We ran r²SCAN+rVV10 on PhSH adsorbed on α-cristobalite SiO2(101) with 4.9 single silanols per nm² (coverage 0.61 per nm², intact) (remark: this method missed its lab check) and found that its adsorption energy (negative if bound) is -0.72 eV.
We ran r²SCAN+rVV10 on AlMe2Cl adsorbed on amorphous Si3N4 with 4.3 F and 4.3 NH per nm² (adsorbed as the whole molecule, 0.86 per square nanometre) (remark: not checked against measurements; one small patch, and a learned potential made the glass; counts from the monomer, though the vapour can be largely dimers; the surface is metastable, as it has a lower form) and found that its adsorption energy (negative if bound) is -1.32 eV.
When atomic O adsorbed on bare 4H-SiC(11-20) (0.93 adsorbates per nm²) is calculated with rev-vdW-DF2//r²SCAN+rVV10 (remark: the same calculation in r2SCAN+rVV10 missed its lab check; a bond of the surface opens), the adsorption energy (negative if bound) is -5.98 eV and the adsorption energy (against half a free O2 molecule) is -2.90 eV.
When CO2 on O-terminated TiN(111), with 1 ML O in the next-layer N sites and 1/3 of the O atoms capped by H (adsorbed as the whole molecule, 1.08 per square nanometre) is calculated with vdW-DF2 (remark: not checked against measurements; an idealized termination), the adsorption energy (negative if bound) is -0.39 eV.
We ran HSE06-D3//r²SCAN+rVV10 on PH3 adsorbed on hydroxylated bixbyite In2O3(111), with 3.4 bridging OH per nm² (coverage 0.56 per nm², intact) (remark: not checked against measurements) and found that its adsorption energy (negative if bound) is -0.70 eV.
We ran RPBE on NH2 adsorbed on bare θ-TaN(0001), ending in Ta (coverage 1.12 per nm², intact) (remark: the same calculation in r2SCAN+rVV10 missed its lab check; the surface is metastable, as it has a lower form; at best metastable, as a reacted form is lower in r2SCAN+rVV10) and found that its adsorption energy (negative if bound) is -3.78 eV.
We ran rev-vdW-DF2 on MoO2(acac)2 adsorbed on Mo(110) precovered with 24.0 B per nm² (1.75 nm² cell, acac: acetylacetonate) (remark: this method missed its lab check on clean surfaces; a ligand has nearly left the adsorbed molecule; the search may have missed a lower arrangement of the layer) and found that its adsorption energy (negative if bound) is -2.97 eV.
When Co(CO)3(NO) adsorbed on hydroxylated m-HfO2(-111), 2.3 terminal + 2.3 bridging OH nm⁻² (adsorbed as the whole molecule, 0.76 per square nanometre) is calculated with r²SCAN+rVV10 (remark: not checked against measurements; a bond of the surface opens), the adsorption energy (negative if bound) is -1.03 eV.